Calculated properties

Compound, Case, Method, Remark, Momentum-transport cross section for collisions at 100 eV [Å²], Momentum-transport cross section for collisions at 300 eV [Å²], Momentum-transport cross section for collisions at 1000 eV [Å²], Momentum-transport cross section for collisions at 3000 eV [Å²]
isolated neutral La–Pb diatomic system, "lowest-energy electronic solution found, classical scattering integral over the repulsive part of the pair potential, energy as ECM", scalar-relativistic ωB97M-V, not checked against measurements, 6.47, 4.11, 2.37, 1.32